Formula	Symmetry	Theory	Result
LaAu2Ga2Sn	P-3m1	DFT (r2SCAN)	states at the Fermi level per eV per atom of its element (La 5d) 0.58; states at the Fermi level per eV per atom of its element (La 4f) 0.11; states at the Fermi level per eV per atom of its element (Au 5d) 0.088; states at the Fermi level per eV per atom of its element (Ga 4s) 0.046; states at the Fermi level per eV per atom of its element (Ga 4p) 0.37; states at the Fermi level per eV per atom of its element (Sn 5s) 0.12
ZrNbN2	Pbcm	DFT (r2SCAN)	states at the Fermi level per eV per atom of its element (Zr 4d) 0.43; states at the Fermi level per eV per atom of its element (Nb 4d) 0.61; states at the Fermi level per eV per atom of its element (N 2p) 0.080
La6Co13Sn	I4/mcm	DFT (r2SCAN)	states at the Fermi level per eV per atom of its element (La 5d) 0.47; states at the Fermi level per eV per atom of its element (La 4f) 0.052; states at the Fermi level per eV per atom of its element (Co 3d) 0.58; states at the Fermi level per eV per atom of its element (Sn 5s) 0.013; states at the Fermi level per eV per atom of its element (Sn 5p) 0.19
Sr2FeMoO6	C2/m	r2SCAN+U	states at the Fermi level per eV per atom of its element (Sr 4d) 0.014; states at the Fermi level per eV per atom of its element (Fe 3d) 0.22; states at the Fermi level per eV per atom of its element (Mo 4d) 0.46; states at the Fermi level per eV per atom of its element (O 2p) 0.050